Simulation summary

compound  symmetry  system  method  density of states N(E) averaged over approximately EF ± 0.2 eV [states/eV per atom]  mean Fermi velocity ⟨vF⟩ [10⁵ m/s]  polarization-averaged intraband plasma energy [eV]  (ρλ)_avg over directions [10⁻¹⁶ Ω m²]  strain-induced change in total energy [meV/atom]  uniaxial stress (tension positive) [GPa]  experiment
platinum (Pt)  Fm-3m, cubic  -0.8% uniaxial strain along [110]  LDA  1.742  4.464  9.049  3.413  0.448  -1.564  unstrained Pt (Fm-3m): plasma energy = 5.1 eV